First-principles data

We ran r2SCAN on Zn on the Cd site in tetragonal Y2CdGe2 (No. 127) (1/6 substitution) and found that its unit-cell edge length a is 7.270 angstrom, its lattice parameter c is 4.197 angstrom, its mean dopant-site bond length (CN = 4) is 2.832 angstrom and its per-atom volume change ΔV/V_0 is -0.825 %.
When a (10-11) slab of trigonal ZnIr2Sn2 (No. 164) (12.4 Å thick) is calculated with r2SCAN+rVV10, the D(E) averaged from about 0.2 eV below to about 0.2 eV above E_F is 0.404 states/eV per atom.
We ran r2SCAN+rVV10 on tetragonal RhCo (No. 141) and found that its average volume per atom is 12.6 Å³/atom.
When monoclinic CaLaAgSe3 (No. 11) is calculated with r2SCAN+D4, the theoretical widest DOS gap near the Fermi level E_F is 1.195 eV and the theoretical energy of the lowest unoccupied state relative to the highest occupied state is 1.195 eV.
We ran PBEsol on tetragonal ZrTa4C5 (No. 139) (remark: without LO-TO splitting) and found that its highest optical phonon frequency at Γ is 656 cm^-1.
We ran HSE06 on orthorhombic NiPt3Ge2 (No. 26) and found that its theoretical electronic band gap is 0.00 eV.
We ran r2SCAN on a neutral Pd vacancy in ScPdGa (P-6m2) (36-atom cell) and found that its avg. 1NN radial relaxation around the defect (+ outward, − inward) is -0.035 angstrom and its maximum host-atom displacement Δr_max is 0.371 angstrom.
We ran mTASK on cubic Ga4Bi3Sb (No. 215) and found that its theoretical electronic band gap is 0.00 eV.
When a (010) slab of orthorhombic Ba3CaMg (No. 63) (12.1 Å thick) is calculated with HSE06 (remark: doubtful: it includes the strain energy of another functional's geometry), the surface energy σ is 0.27 J/m2.
When triclinic SbP (No. 2) is calculated with LDA, the D(E) averaged from about 0.4 eV below to about 0.4 eV above E_F is 0.250 states/eV per atom.
We ran PBEsol on a neutral N vacancy (site 3 of 4) in AlB6N7 (C2) (56-atom cell) and found that its net μ_spin per cell is 1 μ_B and its largest on-site spin moment is 0.085 μ_B.
We ran r2SCAN on tetragonal La5TlS4 (No. 87) and found that its ΔH_f is -2.03 eV atom⁻¹.
We ran HSE06 on a (010) slab of monoclinic Zr2Ti3Ge4 (No. 14) (10.3 Å thick) and found that its D(E) averaged from about 0.2 eV below to about 0.2 eV above E_F is 0.494 states/eV per atom.
We ran r2SCAN on Co35Sb (P-6m2) and found that its D(E) averaged from about 0.4 eV below to about 0.4 eV above E_F is 0.821 states/eV per atom, its spin polarization P close to the Fermi level is -65.86 % and its largest on-site spin moment is 1.868 μ_B.
We ran r2SCAN+D3(BJ)-ATM on Sc3AlN2 (P63/mmc) and found that its D(E) averaged from about 0.4 eV below to about 0.4 eV above E_F is 0.324 states/eV per atom.
When hexagonal Y2AuCuSi2 (No. 187) is calculated with r2SCAN+SOC, the D(E) averaged from about 0.4 eV below to about 0.4 eV above E_F is 0.420 states/eV per atom.
When H on the O site (3-fold site) in monoclinic PdTeO3 (No. 11) (1/18 substitution) is calculated with r2SCAN+rVV10, the unit-cell edge length a is 3.899 angstrom, the b-axis length is 6.167 angstrom, the lattice parameter c is 6.386 angstrom, the mean dopant-site bond length (CN = 3) is 1.873 angstrom and the per-atom volume change ΔV/V_0 is -0.801 %.
When orthorhombic Sr4CrMoO8 (No. 65) is calculated with v2-sregTM, the D(E) averaged from about 0.4 eV below to about 0.4 eV above E_F is 0.261 states/eV per atom, the spin polarization P close to the Fermi level is 31.49 % and the largest on-site spin moment is 2.499 μ_B.
When vanadium on the Cd site in chalcopyrite CdSiAs2 (1/8 substitution) is calculated with r2SCAN, the net μ_spin per cell is 3.002 μ_B and the largest on-site spin moment is 2.510 μ_B.
We ran r2SCAN on Mo on the Sn site in L12 Pt3Sn (No. 221) (1/8 substitution) and found that its substitution energy E_sub is 1.17 eV.
When a neutral Cl vacancy (2-fold site) in monoclinic Cd3AsCl2Br (No. 6) (28-atom cell, μ_i = μ_i(pure element)) is calculated with r2SCAN, the ΔE_f is 3.14 eV.
We ran PBEsol on orthorhombic BiGaO3 (No. 26) and found that its theoretical widest DOS gap near the Fermi level E_F is 2.421 eV and its theoretical energy of the lowest unoccupied state relative to the highest occupied state is 2.421 eV.
We ran HSE06 on Se on the Te site in rhombohedral Sc2GeTe (No. 160) (1/7 substitution) (remark: doubtful: it includes the strain energy of another functional's geometry) and found that its substitution energy E_sub is -0.59 eV.
When a neutral Pd vacancy (4-fold site) in tetragonal La2Pd3AgGe4 (No. 115) (30-atom cell, μ_i = μ_i(pure element)) is calculated with r2SCAN+SOC (remark: doubtful: it includes the strain energy of another functional's geometry), the ΔE_f is 1.80 eV.